First-principles data

Within LAK ΔSCF on r2SCAN geometries, an O atom (neighbours Ga at 1.84 Å (which has 4 O), Ga at 1.84 Å (4 O), Zn at 2.02 Å (4 O)) in low-density a-InGaZnO4 (ρ = 5.24 g/cm³) (undefected host, quenched structure no. 7) (remark: not checked against measurements; a learned potential made the glass) is found to have an O 1s XPS binding energy shift vs. the mean over O atoms in the defect-free film of 0.44 eV.